{"compound": "CoNiSi4", "space_group": "R-3m, No. 166", "system": "uniaxial strain ε = -1.5% along [0001]", "method": "DFT (PBEsol)", "remark": "doubtful", "mean transverse strain [%]": 0.399}